Relaxed structures from a DFT study of Sn on Si's site at the Si core of the Frank partial of vacancy type in SiC (P63mc)

They can include metastable forms and reference structures, such as a clean host or a free molecule. Learned potentials proposed many of the starting structures, and made any amorphous part.

The defect in the perfect supercell (C384Si383Sn), relaxed in r2SCAN:
768
Lattice="15.992 -20.1532 0 15.992 20.1532 0 0 0 12.3107" pbc="T T T"
Sn 15.99 -20.149 0
C 15.992 -18.059 0
Si 17.79 -17.586 0
C 17.786 -15.704 0
Si 15.992 -15.105 0
C 10.66 -13.225 0
C 15.992 -13.217 0
C 21.323 -13.226 0
Si 14.214 -12.589 0
Si 19.547 -12.59 0
C 8.884 -10.701 0
C 14.215 -10.696 0
C 19.546 -10.697 0
Si 10.66 -10.075 0
Si 15.992 -10.073 0
Si 21.323 -10.076 0
C 10.662 -8.187 0
C 15.992 -8.186 0
C 21.323 -8.188 0
Si 7.109 -7.56 0
Si 12.438 -7.556 0
Si 17.769 -7.556 0
Si 23.099 -7.558 0
C 7.111 -5.665 0
C 12.44 -5.662 0
C 17.769 -5.662 0
C 23.099 -5.663 0
Si 5.335 -5.044 0
Si 10.663 -5.039 0
Si 15.992 -5.038 0
Si 21.322 -5.039 0
Si 26.651 -5.042 0
C 5.336 -3.155 0
C 10.664 -3.151 0
C 15.992 -3.15 0
C 21.321 -3.151 0
C 26.649 -3.153 0
Si 3.558 -2.529 0
Si 8.888 -2.521 0
Si 14.216 -2.519 0
Si 19.544 -2.519 0
Si 24.871 -2.521 0
C 30.013 -0.692 0
C 3.556 -0.631 0
C 8.889 -0.626 0
C 14.216 -0.625 0
C 19.543 -0.625 0
C 24.865 -0.626 0
Si 5.336 -0.003 0
Si 10.665 -0.002 0
Si 15.992 -0.001 0
Si 21.319 -0.001 0
Si 26.64 -0.003 0
C 5.333 1.887 0
C 10.664 1.887 0
C 15.992 1.887 0
C 21.321 1.887 0
C 26.65 1.887 0
Si 7.11 2.518 0
Si 12.44 2.518 0
Si 17.769 2.518 0
Si 23.098 2.518 0
Si 28.427 2.522 0
C 7.109 4.413 0
C 12.439 4.413 0
C 17.769 4.413 0
C 23.099 4.413 0
C 28.431 4.419 0
Si 5.333 5.038 0
Si 10.662 5.036 0
Si 15.992 5.036 0
Si 21.322 5.036 0
Si 26.652 5.039 0
C 10.662 6.925 0
C 15.992 6.924 0
C 21.322 6.925 0
Si 8.885 7.556 0
Si 14.215 7.555 0
Si 19.546 7.555 0
Si 24.875 7.557 0
C 14.215 9.449 0
C 19.546 9.449 0
C 8.884 9.45 0
Si 10.661 10.073 0
Si 15.992 10.072 0
Si 21.324 10.072 0
C 10.66 11.961 0
C 15.992 11.96 0
C 21.325 11.96 0
Si 12.436 12.59 0
Si 17.768 12.592 0
C 12.435 14.483 0
C 17.769 14.488 0
Si 15.992 15.118 0
C 15.991 17.023 0
Si 14.175 17.6 0
Si 13.319 -15.1 1.542
Si 18.664 -15.101 1.542
C 13.322 -13.216 1.539
C 18.66 -13.216 1.542
Si 11.546 -12.59 1.539
Si 16.882 -12.589 1.54
C 11.548 -10.697 1.539
C 16.881 -10.695 1.539
C 22.211 -10.701 1.539
Si 7.996 -10.078 1.539
Si 13.326 -10.074 1.539
Si 18.658 -10.074 1.539
C 7.997 -8.19 1.539
C 13.327 -8.186 1.539
C 18.657 -8.186 1.539
C 23.987 -8.19 1.539
Si 9.774 -7.558 1.539
Si 15.104 -7.556 1.539
Si 20.434 -7.557 1.539
Si 25.764 -7.56 1.539
C 9.775 -5.663 1.539
C 15.104 -5.662 1.539
C 20.434 -5.662 1.539
C 25.763 -5.666 1.539
Si 7.999 -5.041 1.539
Si 13.328 -5.038 1.539
Si 18.657 -5.039 1.539
Si 23.986 -5.04 1.539
C 2.681 -3.171 1.542
C 8 -3.152 1.539
C 13.328 -3.15 1.539
C 18.657 -3.15 1.539
C 23.985 -3.152 1.539
C 29.306 -3.171 1.549
Si 6.224 -2.522 1.539
Si 11.552 -2.52 1.539
Si 16.88 -2.519 1.539
Si 22.208 -2.52 1.539
Si 27.531 -2.524 1.544
C 6.226 -0.626 1.539
C 11.553 -0.625 1.539
C 16.88 -0.625 1.539
C 22.206 -0.625 1.539
Si 8.001 -0.002 1.538
Si 13.328 -0.001 1.539
Si 18.656 -0.001 1.539
Si 23.981 -0.002 1.54
C 2.667 1.888 1.538
C 7.999 1.887 1.539
C 13.328 1.887 1.539
C 18.657 1.887 1.539
C 23.985 1.887 1.539
C 29.317 1.889 1.539
Si 4.446 2.52 1.54
Si 9.775 2.518 1.539
Si 15.104 2.518 1.539
Si 20.433 2.518 1.539
Si 25.762 2.519 1.539
C 4.445 4.416 1.54
C 9.774 4.413 1.539
C 15.104 4.413 1.539
C 20.434 4.413 1.539
C 25.764 4.414 1.539
Si 7.997 5.037 1.539
Si 13.327 5.036 1.539
Si 18.657 5.036 1.539
Si 23.987 5.037 1.539
C 7.996 6.926 1.539
C 13.327 6.924 1.539
C 18.657 6.924 1.539
C 23.987 6.926 1.539
Si 6.22 7.558 1.539
Si 11.55 7.555 1.539
Si 16.881 7.555 1.539
Si 22.211 7.556 1.539
C 11.55 9.45 1.539
C 16.881 9.449 1.539
C 22.212 9.45 1.539
Si 7.996 10.075 1.539
Si 13.327 10.073 1.539
Si 18.658 10.073 1.539
C 13.326 11.961 1.539
C 18.658 11.961 1.539
Si 15.104 12.592 1.538
Si 20.437 12.59 1.539
C 15.102 14.487 1.538
C 20.441 14.482 1.539
Si 13.321 15.101 1.544
Si 18.665 15.101 1.54
Si 15.092 -17.586 1.556
C 15.094 -15.703 1.554
C 27.504 -0.628 1.556
Si 2.705 -0.008 1.569
Si 29.27 -0.008 1.556
Si 16.9 17.6 1.571
C 0.986 -0.692 1.702
C 15.992 -18.264 3.076
Si 17.77 -17.631 3.078
C 17.768 -15.734 3.076
Si 15.992 -15.1 3.084
C 10.66 -13.226 3.078
C 15.994 -13.215 3.081
C 21.324 -13.226 3.078
Si 14.215 -12.59 3.079
Si 19.548 -12.59 3.08
C 8.884 -10.701 3.078
C 14.215 -10.697 3.078
C 19.547 -10.697 3.079
Si 10.661 -10.076 3.078
Si 15.992 -10.074 3.078
Si 21.323 -10.076 3.078
C 10.662 -8.188 3.078
C 15.992 -8.186 3.078
C 21.323 -8.188 3.078
Si 7.109 -7.56 3.078
Si 12.439 -7.557 3.078
Si 17.769 -7.556 3.078
Si 23.099 -7.558 3.078
C 7.111 -5.666 3.078
C 12.44 -5.662 3.078
C 17.769 -5.662 3.078
C 23.098 -5.664 3.078
Si 5.335 -5.043 3.078
Si 10.663 -5.039 3.078
Si 15.992 -5.038 3.078
Si 21.322 -5.039 3.078
Si 26.65 -5.044 3.08
C 5.339 -3.155 3.079
C 10.664 -3.151 3.078
C 15.992 -3.15 3.078
C 21.32 -3.151 3.078
C 26.646 -3.156 3.082
Si 3.565 -2.524 3.082
Si 8.888 -2.52 3.078
Si 14.216 -2.519 3.078
Si 19.544 -2.519 3.078
Si 24.87 -2.521 3.08
C 3.589 -0.628 3.096
C 8.89 -0.625 3.078
C 14.216 -0.625 3.077
C 19.543 -0.625 3.078
C 24.861 -0.626 3.084
C 30.207 -0.631 3.075
Si 0.008 -0.008 3.119
Si 5.352 -0.002 3.087
Si 10.665 -0.001 3.077
Si 15.992 -0.001 3.077
Si 21.319 -0.001 3.078
Si 26.633 -0.002 3.087
C 5.337 1.888 3.079
C 10.664 1.887 3.078
C 15.992 1.887 3.078
C 21.321 1.887 3.078
C 26.648 1.888 3.08
Si 7.112 2.519 3.078
Si 12.44 2.518 3.078
Si 17.768 2.518 3.078
Si 23.097 2.519 3.078
Si 28.425 2.52 3.079
C 7.11 4.414 3.078
C 12.439 4.413 3.078
C 17.769 4.413 3.078
C 23.098 4.413 3.078
C 28.427 4.416 3.079
Si 5.333 5.038 3.079
Si 10.662 5.036 3.078
Si 15.992 5.036 3.078
Si 21.322 5.037 3.078
Si 26.65 5.039 3.079
C 10.662 6.925 3.078
C 15.992 6.924 3.078
C 21.322 6.925 3.078
Si 8.885 7.556 3.078
Si 14.215 7.555 3.078
Si 19.546 7.555 3.078
Si 24.875 7.557 3.078
C 14.215 9.449 3.078
C 19.546 9.45 3.078
C 8.884 9.45 3.078
Si 10.661 10.073 3.078
Si 15.992 10.072 3.078
Si 21.323 10.073 3.078
C 10.659 11.961 3.078
C 15.992 11.96 3.078
C 21.324 11.961 3.079
Si 12.436 12.589 3.079
Si 17.77 12.59 3.079
C 12.434 14.481 3.082
C 17.77 14.483 3.079
Si 15.989 15.1 3.083
C 15.987 16.981 3.09
Si 14.213 17.623 3.078
Si 15.103 -17.632 4.617
C 15.103 -15.736 4.618
Si 13.325 -15.114 4.617
Si 18.658 -15.114 4.617
C 13.326 -13.225 4.617
C 18.659 -13.224 4.617
Si 11.549 -12.595 4.617
Si 16.882 -12.589 4.618
C 11.55 -10.7 4.616
C 16.882 -10.696 4.617
C 22.211 -10.701 4.617
Si 7.996 -10.078 4.617
Si 13.327 -10.075 4.617
Si 18.658 -10.074 4.617
C 7.997 -8.19 4.617
C 13.327 -8.187 4.617
C 18.657 -8.186 4.617
C 23.987 -8.19 4.617
Si 9.774 -7.558 4.617
Si 15.104 -7.556 4.617
Si 20.434 -7.557 4.617
Si 25.763 -7.561 4.617
C 9.775 -5.664 4.617
C 15.104 -5.662 4.617
C 20.433 -5.663 4.617
C 25.761 -5.667 4.617
Si 7.999 -5.041 4.617
Si 13.328 -5.039 4.617
Si 18.657 -5.039 4.617
Si 23.985 -5.041 4.617
C 2.668 -3.153 4.617
C 8.002 -3.152 4.617
C 13.329 -3.15 4.616
C 18.656 -3.15 4.616
C 23.983 -3.153 4.618
C 29.315 -3.156 4.618
Si 6.227 -2.521 4.618
Si 11.553 -2.52 4.616
Si 16.88 -2.519 4.616
Si 22.207 -2.52 4.617
Si 27.538 -2.523 4.617
C 0.892 -0.628 4.642
C 6.235 -0.626 4.622
C 11.554 -0.625 4.616
C 16.879 -0.625 4.616
C 22.204 -0.625 4.618
C 27.536 -0.627 4.617
Si 2.673 -0.004 4.621
Si 8.007 -0.002 4.619
Si 13.329 -0.001 4.616
Si 18.655 -0.001 4.616
Si 23.979 -0.001 4.62
Si 29.315 -0.004 4.617
C 2.667 1.887 4.616
C 8 1.887 4.617
C 13.328 1.887 4.616
C 18.656 1.887 4.616
C 23.984 1.888 4.617
C 29.317 1.887 4.616
Si 4.445 2.518 4.617
Si 9.776 2.519 4.617
Si 15.104 2.518 4.616
Si 20.433 2.519 4.617
Si 25.761 2.52 4.618
C 4.443 4.414 4.617
C 9.775 4.413 4.617
C 15.104 4.412 4.617
C 20.433 4.413 4.616
C 25.762 4.414 4.617
Si 7.998 5.037 4.617
Si 13.328 5.036 4.616
Si 18.657 5.036 4.617
Si 23.986 5.037 4.617
C 7.997 6.926 4.617
C 13.327 6.924 4.616
C 18.657 6.924 4.617
C 23.987 6.926 4.617
Si 6.22 7.557 4.617
Si 11.55 7.555 4.617
Si 16.881 7.555 4.616
Si 22.211 7.556 4.617
C 11.549 9.449 4.617
C 16.881 9.449 4.616
C 22.212 9.45 4.617
Si 7.996 10.075 4.617
Si 13.326 10.071 4.617
Si 18.658 10.073 4.617
C 13.325 11.958 4.617
C 18.658 11.961 4.617
Si 15.102 12.588 4.618
Si 20.435 12.593 4.617
C 15.1 14.479 4.619
C 20.436 14.488 4.617
Si 13.324 15.108 4.618
Si 18.658 15.11 4.617
Si 16.88 17.628 4.622
C 15.991 -18.264 6.155
Si 17.77 -17.634 6.155
C 17.769 -15.739 6.155
Si 15.992 -15.113 6.155
C 10.661 -13.226 6.155
C 15.993 -13.224 6.155
C 21.324 -13.227 6.155
Si 14.215 -12.594 6.155
Si 19.547 -12.594 6.155
C 8.885 -10.702 6.155
C 14.216 -10.699 6.155
C 19.547 -10.699 6.155
Si 10.662 -10.077 6.155
Si 15.992 -10.074 6.155
Si 21.323 -10.077 6.155
C 10.662 -8.189 6.155
C 15.992 -8.186 6.155
C 21.322 -8.189 6.155
Si 7.109 -7.559 6.155
Si 12.439 -7.557 6.155
Si 17.769 -7.556 6.155
Si 23.099 -7.559 6.155
C 7.11 -5.664 6.155
C 12.44 -5.662 6.155
C 17.769 -5.662 6.155
C 23.097 -5.665 6.155
Si 5.333 -5.041 6.155
Si 10.664 -5.04 6.155
Si 15.992 -5.038 6.155
Si 21.321 -5.04 6.155
Si 26.65 -5.043 6.155
C 5.335 -3.152 6.155
C 10.666 -3.151 6.155
C 21.319 -3.151 6.155
C 26.649 -3.154 6.155
C 15.992 -3.15 6.155
Si 3.558 -2.521 6.155
Si 8.89 -2.52 6.155
Si 14.216 -2.519 6.155
Si 19.543 -2.519 6.155
Si 24.872 -2.521 6.155
C 3.564 -0.626 6.155
C 8.895 -0.626 6.155
C 14.216 -0.625 6.155
C 19.541 -0.625 6.155
C 24.871 -0.626 6.155
C 30.205 -0.627 6.155
Si 0 -0.002 6.155
Si 5.34 -0.002 6.155
Si 10.668 -0.001 6.155
Si 15.992 -0.001 6.155
Si 21.317 -0.001 6.155
Si 26.649 -0.002 6.155
C 5.334 1.887 6.155
C 10.665 1.887 6.155
C 15.992 1.887 6.155
C 21.32 1.888 6.155
C 26.65 1.888 6.155
Si 7.111 2.519 6.155
Si 12.441 2.518 6.155
Si 17.768 2.518 6.155
Si 23.096 2.519 6.155
Si 28.428 2.518 6.155
C 7.109 4.413 6.155
C 12.44 4.413 6.155
C 17.769 4.412 6.155
C 23.098 4.414 6.155
C 28.429 4.414 6.155
Si 5.332 5.037 6.155
Si 10.663 5.036 6.155
Si 15.992 5.036 6.155
Si 21.321 5.037 6.155
Si 26.652 5.038 6.155
C 10.662 6.924 6.155
C 15.992 6.924 6.155
C 21.322 6.925 6.155
Si 8.885 7.556 6.155
Si 14.215 7.554 6.155
Si 19.546 7.555 6.155
Si 24.876 7.557 6.155
C 14.215 9.448 6.155
C 19.546 9.45 6.155
C 8.884 9.45 6.155
Si 10.661 10.073 6.155
Si 15.992 10.071 6.155
Si 21.323 10.074 6.155
C 10.66 11.961 6.155
C 15.992 11.958 6.155
C 21.324 11.962 6.155
Si 12.437 12.591 6.155
Si 17.769 12.591 6.155
C 12.435 14.485 6.155
C 17.769 14.486 6.155
Si 15.99 15.106 6.155
C 15.989 16.994 6.155
Si 14.213 17.629 6.155
Si 15.103 -17.632 7.693
C 15.103 -15.736 7.693
Si 13.325 -15.114 7.694
Si 18.658 -15.114 7.694
C 13.326 -13.225 7.694
C 18.659 -13.224 7.693
Si 11.549 -12.595 7.694
Si 16.882 -12.589 7.692
C 11.55 -10.7 7.694
C 16.882 -10.696 7.693
C 22.211 -10.701 7.694
Si 7.996 -10.078 7.694
Si 13.327 -10.075 7.694
Si 18.658 -10.074 7.693
C 7.997 -8.19 7.694
C 13.327 -8.187 7.694
C 18.657 -8.186 7.694
C 23.987 -8.19 7.694
Si 9.774 -7.558 7.694
Si 15.104 -7.556 7.694
Si 20.434 -7.557 7.694
Si 25.763 -7.561 7.694
C 9.775 -5.664 7.694
C 15.104 -5.662 7.694
C 20.433 -5.663 7.694
C 25.761 -5.667 7.693
Si 7.999 -5.041 7.694
Si 13.328 -5.039 7.694
Si 18.657 -5.039 7.694
Si 23.985 -5.041 7.694
C 2.668 -3.153 7.693
C 8.002 -3.152 7.693
C 13.329 -3.15 7.694
C 18.656 -3.15 7.694
C 23.983 -3.153 7.693
C 29.315 -3.156 7.693
Si 6.227 -2.521 7.693
Si 11.553 -2.52 7.694
Si 16.88 -2.519 7.694
Si 22.207 -2.52 7.693
Si 27.538 -2.523 7.693
C 0.892 -0.628 7.669
C 6.236 -0.626 7.689
C 11.554 -0.625 7.695
C 16.879 -0.625 7.694
C 22.204 -0.625 7.692
C 27.536 -0.627 7.693
Si 2.673 -0.004 7.689
Si 8.007 -0.002 7.692
Si 13.329 -0.001 7.695
Si 18.655 -0.001 7.694
Si 23.979 -0.001 7.691
Si 29.315 -0.004 7.694
C 2.667 1.887 7.694
C 8.001 1.887 7.694
C 13.328 1.887 7.694
C 18.656 1.887 7.694
C 23.984 1.888 7.693
C 29.317 1.887 7.695
Si 4.445 2.518 7.694
Si 9.776 2.519 7.694
Si 15.104 2.518 7.694
Si 20.433 2.519 7.694
Si 25.761 2.52 7.693
C 4.443 4.414 7.694
C 9.775 4.413 7.694
C 15.104 4.412 7.694
C 20.433 4.413 7.694
C 25.762 4.414 7.693
Si 7.998 5.037 7.694
Si 13.327 5.036 7.694
Si 18.657 5.036 7.694
Si 23.986 5.037 7.694
C 7.997 6.926 7.694
C 13.327 6.924 7.694
C 18.657 6.924 7.694
C 23.987 6.926 7.694
Si 6.22 7.557 7.694
Si 11.55 7.555 7.694
Si 16.881 7.555 7.694
Si 22.211 7.556 7.694
C 11.549 9.449 7.694
C 16.881 9.449 7.695
C 22.212 9.45 7.694
Si 7.996 10.075 7.694
Si 13.326 10.071 7.694
Si 18.658 10.073 7.694
C 13.325 11.958 7.693
C 18.658 11.96 7.694
Si 15.102 12.588 7.693
Si 20.435 12.593 7.694
C 15.1 14.479 7.691
C 20.436 14.488 7.694
Si 13.324 15.108 7.693
Si 18.658 15.11 7.694
Si 16.88 17.628 7.689
C 15.991 -18.264 9.235
Si 17.77 -17.631 9.233
C 17.768 -15.734 9.235
Si 15.992 -15.1 9.226
C 10.66 -13.226 9.233
C 15.994 -13.215 9.229
C 21.324 -13.226 9.232
Si 14.215 -12.59 9.232
Si 19.548 -12.59 9.231
C 8.884 -10.701 9.233
C 14.215 -10.697 9.233
C 19.547 -10.697 9.232
Si 10.661 -10.076 9.233
Si 15.992 -10.074 9.232
Si 21.323 -10.076 9.233
C 10.662 -8.188 9.233
C 15.992 -8.186 9.233
C 21.323 -8.188 9.233
Si 7.109 -7.56 9.233
Si 12.439 -7.557 9.233
Si 17.769 -7.556 9.233
Si 23.099 -7.558 9.233
C 7.111 -5.666 9.232
C 12.44 -5.662 9.233
C 17.769 -5.662 9.233
C 23.098 -5.664 9.233
Si 5.335 -5.043 9.232
Si 10.663 -5.039 9.233
Si 15.992 -5.038 9.233
Si 21.322 -5.039 9.233
Si 26.65 -5.044 9.231
C 5.339 -3.155 9.231
C 10.664 -3.151 9.233
C 15.992 -3.15 9.233
C 21.32 -3.151 9.233
C 26.646 -3.156 9.229
Si 3.565 -2.524 9.229
Si 8.888 -2.52 9.233
Si 14.216 -2.519 9.233
Si 19.544 -2.519 9.233
Si 24.87 -2.521 9.23
C 3.589 -0.628 9.214
C 8.89 -0.625 9.233
C 14.216 -0.625 9.233
C 19.543 -0.625 9.233
C 24.861 -0.626 9.227
C 30.207 -0.631 9.236
Si 0.008 -0.008 9.191
Si 5.352 -0.002 9.224
Si 10.665 -0.001 9.233
Si 15.992 -0.001 9.233
Si 21.319 -0.001 9.232
Si 26.633 -0.002 9.223
C 5.337 1.888 9.232
C 10.664 1.887 9.233
C 15.992 1.887 9.233
C 21.321 1.887 9.233
C 26.648 1.888 9.231
Si 7.112 2.52 9.232
Si 12.44 2.518 9.233
Si 17.768 2.518 9.233
Si 23.097 2.519 9.233
Si 28.425 2.52 9.232
C 7.11 4.414 9.232
C 12.439 4.413 9.233
C 17.769 4.413 9.233
C 23.098 4.413 9.233
C 28.427 4.416 9.232
Si 5.333 5.038 9.232
Si 10.662 5.036 9.233
Si 15.992 5.036 9.233
Si 21.322 5.037 9.233
Si 26.65 5.039 9.232
C 10.662 6.925 9.233
C 15.992 6.924 9.233
C 21.322 6.925 9.233
Si 8.885 7.556 9.233
Si 14.215 7.555 9.233
Si 19.546 7.555 9.233
Si 24.875 7.557 9.233
C 14.215 9.449 9.233
C 19.546 9.45 9.233
C 8.884 9.45 9.233
Si 10.661 10.073 9.233
Si 15.992 10.072 9.233
Si 21.323 10.073 9.233
C 10.659 11.961 9.233
C 15.992 11.96 9.233
C 21.324 11.961 9.232
Si 12.436 12.589 9.231
Si 17.77 12.59 9.232
C 12.434 14.481 9.229
C 17.77 14.483 9.232
Si 15.989 15.1 9.227
C 15.987 16.981 9.221
Si 14.213 17.623 9.233
C 0.986 -0.693 10.609
Si 2.705 -0.008 10.742
Si 16.9 17.6 10.74
Si 15.092 -17.586 10.755
C 15.094 -15.703 10.757
Si 13.32 -15.1 10.768
Si 18.664 -15.101 10.768
C 13.322 -13.216 10.771
C 18.66 -13.216 10.768
Si 11.546 -12.59 10.772
Si 16.881 -12.589 10.771
C 11.548 -10.697 10.772
C 16.881 -10.695 10.772
C 22.211 -10.701 10.772
Si 7.996 -10.078 10.772
Si 13.326 -10.074 10.772
Si 18.658 -10.074 10.771
C 7.997 -8.19 10.772
C 13.327 -8.186 10.772
C 18.657 -8.186 10.772
C 23.987 -8.19 10.772
Si 9.774 -7.558 10.772
Si 15.104 -7.556 10.772
Si 20.434 -7.557 10.772
Si 25.764 -7.56 10.772
C 9.775 -5.663 10.772
C 15.104 -5.662 10.772
C 20.434 -5.662 10.772
C 25.763 -5.666 10.772
Si 7.999 -5.041 10.772
Si 13.328 -5.038 10.772
Si 18.657 -5.039 10.772
Si 23.986 -5.04 10.772
C 2.681 -3.171 10.768
C 8 -3.152 10.772
C 13.328 -3.15 10.772
C 18.657 -3.15 10.772
C 23.985 -3.152 10.771
C 29.306 -3.171 10.762
Si 6.224 -2.522 10.771
Si 11.552 -2.52 10.772
Si 16.88 -2.519 10.772
Si 22.208 -2.52 10.772
Si 27.531 -2.524 10.766
C 6.226 -0.626 10.771
C 11.553 -0.625 10.772
C 16.88 -0.625 10.772
C 22.206 -0.625 10.771
C 27.504 -0.628 10.755
Si 8.001 -0.002 10.772
Si 13.328 -0.001 10.772
Si 18.656 -0.001 10.772
Si 23.981 -0.002 10.77
Si 29.27 -0.008 10.755
C 2.667 1.888 10.772
C 7.999 1.887 10.772
C 13.328 1.887 10.772
C 18.657 1.887 10.772
C 23.985 1.887 10.771
C 29.317 1.889 10.772
Si 4.446 2.52 10.77
Si 9.775 2.518 10.772
Si 15.104 2.518 10.772
Si 20.433 2.518 10.772
Si 25.762 2.519 10.771
C 4.445 4.416 10.77
C 9.774 4.413 10.772
C 15.104 4.413 10.772
C 20.434 4.413 10.772
C 25.764 4.414 10.772
Si 7.997 5.037 10.772
Si 13.327 5.036 10.772
Si 18.657 5.036 10.772
Si 23.987 5.037 10.772
C 7.996 6.926 10.772
C 13.327 6.924 10.772
C 18.657 6.924 10.772
C 23.987 6.926 10.772
Si 6.22 7.558 10.772
Si 11.55 7.555 10.772
Si 16.881 7.555 10.772
Si 22.211 7.556 10.772
C 11.55 9.45 10.772
C 16.881 9.449 10.772
C 22.212 9.45 10.771
Si 7.996 10.075 10.772
Si 13.327 10.073 10.772
Si 18.658 10.073 10.772
C 13.326 11.961 10.771
C 18.658 11.961 10.772
Si 15.104 12.591 10.773
Si 20.437 12.589 10.772
C 15.102 14.487 10.772
C 20.441 14.482 10.772
Si 13.321 15.101 10.767
Si 18.665 15.101 10.771
